Calculations on the (10-10) surface of Hf3Rh2PdAl3 in P-62m (12.3 Å film) with BEEF-vdW (remark: doubtful: it includes the strain energy of another functional's geometry) yield a surface energy of 2.15 J/m².
With hybrid DFT (HSE06), we obtain for the (010) surface of MgCd2STe2 in Cm (8.8 Å film) a surface energy of 0.28 J/m².
With hybrid DFT (HSE06), we obtain for the (010) surface of V11Cr in No. 65 (12.5 Å thin film) (remark: doubtful: it includes the strain energy of another functional's geometry) a surface energy of 2.70 J/m².
Calculations on the (100) surface of HfTa2Ge2 in No. 127 (10.4 Å thin film) with DFT-PBEsol yield a surface energy of 2.48 J/m².
Calculations on the (100) surface of Cu2SiS3 in Cmc21 (5.4 Å film) with HSEsol (remark: doubtful: it includes the strain energy of another functional's geometry) yield a surface energy of 0.28 J/m².
With DFT (r2SCAN), we obtain for the (110) surface of MgSc2Ni in No. 123 (9.0 Å thin film) a surface energy of 1.22 J/m².
With SOGGA, we obtain for the (100) surface of MgZrSb in No. 129 (10.8 Å thin film) a surface energy of 1.34 J/m².
With DFT-PBEsol, we obtain for the (11-20) surface of ScSH in No. 187 (6.9 Å thin film) a surface energy of 1.34 J/m².
Calculations on the (101) surface of Ca3Mg4 in I4/mmm (3.7 Å film) with WC (remark: doubtful: it includes the strain energy of another functional's geometry) yield a surface energy of 0.76 J/m².
Calculations on the (100) surface of Pb3Sn2SeTe4 in I4/mmm (6.7 Å film) with DFT (r2SCAN) yield a surface energy of 0.46 J/m².
With MACE-MPA-0 (machine-learned potential), we obtain for the (110) surface of Nb3SiN in No. 63 (6.3 Å thin film) a surface energy of 2.08 J/m².
Calculations on the (110) surface of Y2TeSe in P4mm (8.7 Å film) with DFT (r2SCAN) yield a surface energy of 0.46 J/m².
Calculations on the (001) surface of TiVSi4 in No. 12 (21.2 Å thin film) with DFT (r2SCAN) yield a surface energy of 1.36 J/m².
With DFT (r2SCAN), we obtain for the (001) surface of AgZn4 in Immm (13.6 Å film) a surface energy of 1.20 J/m².
With DFT (LDA), we obtain for the (10-10) surface of YAuIn in No. 189 (19.8 Å thin film) (remark: doubtful: it includes the strain energy of another functional's geometry) a surface energy of 1.68 J/m².
With DFT-PBEsol, we obtain for the (001) surface of Ba3Zn2Ge4 in No. 12 (8.9 Å thin film) a surface energy of 0.74 J/m².
With SevenNet-0 (machine-learned potential), we obtain for the (001) surface of Ba4InO in No. 88 (9.0 Å thin film) a surface energy of 0.12 J/m².
Calculations on the (101) surface of epsilon-dititanium nitride (7.7 Å thin film) with hybrid DFT (HSE06) (remark: doubtful: it includes the strain energy of another functional's geometry) yield a surface energy of 2.78 J/m².
With HSE12, we obtain for the (010) surface of YNiGa in No. 62 (4.2 Å thin film) (remark: doubtful: it includes the strain energy of another functional's geometry) a surface energy of 1.43 J/m².
With DFT-PBEsol, we obtain for the (101) surface of CaLa2Cu2O6 in No. 139 (11.1 Å thin film) a surface energy of 0.97 J/m².
With r²SCAN+rVV10, we obtain for the (11-20) surface of SrSbAsO6 in No. 149 (10.2 Å thin film) a surface energy of 1.25 J/m².
With hybrid DFT (HSE06), we obtain for the (11-20) surface of LaZrNi2Ge2 in No. 164 (6.3 Å thin film) (remark: doubtful: it includes the strain energy of another functional's geometry) a surface energy of 1.73 J/m².
With DFT (r2SCAN), we obtain for the (11-20) surface of HfTaCN in R-3m (4.8 Å film) a surface energy of 3.24 J/m².
With hybrid DFT (HSE06), we obtain for the (10-10) surface of CaAg2Ga in No. 166 (7.8 Å thin film) (remark: doubtful: it includes the strain energy of another functional's geometry) a surface energy of 0.76 J/m².